Task: estimate the r2SCAN ΔSCF on r2SCAN+rVV10 geometries result for a surface Ru atom (bonded to 9 Ru, and to W of the adsorbate; 0.1 Å above the adsorbate-free surface's top heavy atom) beside reacted WCl6 (split into Cl4W (on Ru) and 2 × Cl (on Ru)) on bare Ru(0001) surface (surface concentration Γ = 0.99 nm⁻²) (remark: its lab check passed, but had no case like this; other products may be lower).
Answer: EB(Ru 3d5/2) (EF = 0, calibrated to one experimental line) 279.91 eV, Ru 3d5/2 binding energy shift relative to the substrate peak -0.08 eV, initial-state contribution to the Ru 3d5/2 core-level shift relative to the substrate peak -0.22 eV and Ru 3d5/2 final-state shift vs. the substrate line 0.14 eV